Calculated properties

We ran optB88-vdW on AsNbO4 (Pnna) (remark: doubtful: it includes the strain energy of another functional's geometry) and found that its ΔEf is -2.28 eV atom⁻¹.